Calculated properties

formula & system & functional & remark & E$_{b}$(Cl) at constant q = +1 (vs. free Cl atom, E$_{b}$ > 0 means bound) [eV] & E$_{b}$(Cl) at constant q = 0 (vs. free Cl atom, E$_{b}$ > 0 means bound) [eV] & binding energy (positive if bound) relative to a free Cl atom (Fermi level at the CBM of orthorhombic HfO2) [eV] \\
\hline
near-interface V_O–Cl defect in the o-HfO$_{2}$(100)/a-SiO$_{2}$ stack & 0.7 Å into the orthorhombic HfO2 from interface 1 & hybrid DFT (HSE06) & one site in one model; not checked against measurements & 3.25 & 2.55 & 3.16 \\